DFT results

With r2SCAN, we obtain for Ta<sub>6</sub>SnTe (space group No. 63) a magnetization M of 0.00 Bohr magnetons per atom. Calculations on ScSCl (space group No. 59) with vdW-DF3-opt2 yield a magnetization M of 0.00 Bohr magnetons per atom. With r2SCAN, we obtain for AgAsS<sub>2</sub> (space group No. 148) a magnetization M of 0.00 Bohr magnetons per atom. With HSE06, we obtain for Ag<sub>15</sub>Ge<sub>2</sub>P<sub>15</sub>N<sub>32</sub> (space group No. 82) a magnetization M of 0.00 Bohr magnetons per atom.